Simulation summary

AgPbMgF<sub>5</sub> [Pm]
functional: r²SCAN
formation enthalpy: -2.6 eV atom⁻¹

Pd<sub>6</sub>Pt<sub>9</sub>P<sub>2</sub> [R-3], without spin polarization
functional: r²SCAN
formation enthalpy: -0.2 eV atom⁻¹